First-principles data

HfTa$_3$NbC$_5$ [Imm2], -0.75% biaxial strain parallel to (001); PBE; N(E) within ~0.2 eV of E$_F$ 0.289 states/eV per atom; E$_{strained}$ − E$_{unstrained}$ 2.716 meV per atom; mean in-plane normal stress in the tension-positive convention -5.027 GPa
Ag3In4 [I4/mmm]; PBEsol; N(E) within ~0.2 eV of E$_F$ 0.331 states/eV per atom
fcc gold; r2SCAN; N(E) within ~0.2 eV of E$_F$ 0.269 states/eV per atom; ⟨v$_F$⟩ 14.26 10⁵ m/s; Voigt–Reuss–Hill shear modulus 19.35 GPa; VRH Young's modulus 55.73 GPa; elastic stiffness constant C$_{11}$ 170.1 GPa; elastic stiffness constant C$_{12}$ 146.9 GPa; vs lab value: shear modulus 28.5 GPa (polycrystal, hard-drawn), Young's modulus 81 GPa (hard), C11 192.9 GPa (single crystal), C12 164.5 GPa (single crystal)
Ga$_2$AsBi [P-4m2], P = 1.5 GPa; r2SCAN; N(E) within ~0.2 eV of E$_F$ 0.368 states/eV per atom; ⟨v$_F$⟩ 10.59 10⁵ m/s